Computed values

the gas-phase dissociative electron attachment e⁻ + Hf(NMe2)(OH) → Hf(NMe2) + OH⁻ | PBE0-D3(BJ)//ωB97X-D3(BJ) (remark: not checked against measurements) | reaction threshold energy from thermochemistry at 0 K: 3.90 eV
InGaZnO4 in the amorphous phase, In atom (bonded to 5 O at 2.05 to 2.30 Å), no defects, quench #4 | HSE06 on r²SCAN geometries (remark: such values missed their lab check, which had only other elements; a learned potential made the glass; the sign means little, as η is near 1) | QCC C_Q for In-115: 253 MHz
freestanding (111)-oriented Hf0.5Zr0.5O2 thin film 2 cation layers thick, cut from the ferroelectric orthorhombic Pca2_1 phase, clean slab, polar axis along c, alternating Hf/Zr layers, in-plane lattice constants optimized, areas and face polarity labels taken from the as-cut slab | r²SCAN+rVV10 (remark: not checked against measurements) | energy of the parent bulk crystal relative to the bulk monoclinic (P21/c) phase: 38.7 meV per cation
aqueous cleavage of the Si-O bond of Si(OSi(OH)3)2F-OSi(OH)3 (a cluster model of SiO2) by HF with H3O⁺, associative reaction path, 1 M etchant as a preformed complex, 3 added explicit waters | PBE0-D3(BJ)/SMD//B3LYP-D4 (remark: this method missed its lab check) | G_rel of the reactant complex (RC) at 25 °C, with the infinitely separated reactants set to zero: 13.5 kJ mol⁻¹ | G(TS1) − G(separated reactants) for Si–F bond formation with H transfer at 25 °C: 67.8 kJ mol⁻¹ | G(adduct intermediate) − G(separated reactants) at 25 °C: 57.8 kJ mol⁻¹ | ΔGPC relative to isolated reactants (T = 25 °C): 22.3 kJ mol⁻¹
bare (110) face of tungsten, triethylaluminium adsorbed on a full inhibitor layer of aniline (bound by aniline → C6H6N* + ½ H2; 2.0 per nm²), simulation cell cross-section 1.48 nm² | transition-state theory on optB88-vdW//r²SCAN+rVV10 (remark: not checked against measurements; the inhibitors move aside, over an unknown barrier; with estimated vibrations) | Arrhenius activation energy of molecular desorption at 250 °C: 2.07 eV | lg(k_des/s⁻¹), molecular desorption, T = 150 °C: -4.3 | lg(k_des/s⁻¹), molecular desorption, T = 250 °C: 0.5 | lg(k_des/s⁻¹), molecular desorption, T = 350 °C: 3.7
bare Ru(0001), reaction Ti(NMe2)4 → Ti(NMe2)3* + NMe2* (Ti(NMe2)4 = tetrakis(dimethylamido)titanium) at a full inhibitor layer of (dimethylamino)trimethylsilane (bound by SiMe3(NMe2) → SiC5H14N* + ½ H2; 1.9 per nm²), 1.57 nm² cell | rev-vdW-DF2//r²SCAN+rVV10 (remark: not checked against measurements; the inhibitors move aside, over an unknown barrier; the top may be a constrained point on the way into the layer) | apparent activation energy relative to the separated reactants: 0.63 eV | ΔE‡ shift of the TS level by the inhibitor (inhibited − uninhibited, best site on each): 2.93 eV
neutral Mg atom interacting with a neutral Si atom in vacuum, lowest-lying electronic state obtained | scalar-relativistic r²SCAN | energy of the next electron configuration found above the lowest at 0.125 Å separation: 0.97 eV | energy of the next electron configuration found above the lowest at 0.15 Å separation: 0.13 eV | energy of the next electron configuration found above the lowest at 0.2 Å separation: 0.52 eV | energy of the next electron configuration found above the lowest at 0.25 Å separation: 0.66 eV | energy of the next electron configuration found above the lowest at 0.3 Å separation: 0.86 eV | energy of the next electron configuration found above the lowest at 0.35 Å separation: 0.97 eV
the gas-phase reaction Al(CH3)3 + cyclo[NHSiH2NHSiH2] → Al(cyclo[NSiH2NHSiH2])(CH3)2 + CH4, second reactant: a molecular model of a silazane ring of two Si; surface modeled: silicon nitride | PW6B95-D3(BJ)//ωB97X-D3(BJ) (remark: not checked against measurements; a structure keeps a stray imaginary mode) | enthalpy change of the reaction at 298 K: -125.5 kJ mol⁻¹
Si diffusion along the Σ5 (310)[001] symmetric tilt grain boundary in fcc Cu | r2SCAN (remark: this method missed its lab check) | E_segr vs the solute in its ground-state site in bulk Cu (<0 = bound): -0.35 eV
aluminum arsenide, Ge on the Al site (Ge_Al), using elemental reference phases for the atomic chemical potentials | HSE06 (remark: not checked against measurements) | ΔHf (EF = E_VBM + Eg/2): 1.42 eV | equilibrium charge state for a mid-gap Fermi level: 1 e | formation energy (charge +1, Fermi level at VBM): 0.37 eV | formation energy (charge 0, Fermi level at VBM): 2.22 eV
GaN (wurtzite), Gd content 8.33% of cation sites, (0001) film, εxx = εyy = -3%, single SQS cell (Ga44Gd4N48), single ferroelectric domain | r²SCAN+rVV10 | clamped-ion piezoelectric coefficient e33: -1.01 C/m2 | ionic contribution to the piezoelectric coefficient e33: 1.53 C/m2 | clamped-ion elastic constant C33: 469 GPa
amorphous In-Ga-Zn oxide (In:Ga:Zn = 1:2:1), defect-free | LAK ΔSCF on r²SCAN geometries (remark: such values missed their lab check; a learned potential made the glass) | change in the mean binding-energy difference O 1s less In 3d (relative to crystalline In2O3, highest of 4 quenched samples): 0.21 eV | 1σ scatter of the shift in mean BE(O 1s) − mean BE(In 3d) over 4 quenched structures: 0.07 eV | change in the mean binding-energy difference O 1s less Zn 2p (relative to crystalline ZnO, mean over 4 quenched samples): -0.22 eV | change in the mean binding-energy difference O 1s less Zn 2p (relative to crystalline ZnO, lowest of 4 quenched samples): -0.37 eV | change in the mean binding-energy difference O 1s less Zn 2p (relative to crystalline ZnO, highest of 4 quenched samples): -0.14 eV | 1σ scatter of the shift in mean BE(O 1s) − mean BE(Zn 2p) over 4 quenched structures: 0.1 eV